Calculated properties

[r²SCAN ΔSCF on r²SCAN+rVV10 geometries] pristine iridium (111) substrate, surface Ir atom (bonded to 9 Ir, and to Hf of the adsorbate; level with the adsorbate-free surface's top heavy atom) beside intact adsorbed HfCl4, surface coverage 0.98 nm⁻² (remark: its lab check passed, but had no case like this): E_B(Ir 4f7/2) (E_F = 0, calibrated to one experimental line) = 60.41 eV, XPS chemical shift of Ir 4f7/2 from the substrate component = -0.40 eV, initial-state term of ΔE_B(Ir 4f7/2) relative to the substrate line = -0.58 eV, final-state term of ΔE_B(Ir 4f7/2) relative to the substrate peak = 0.18 eV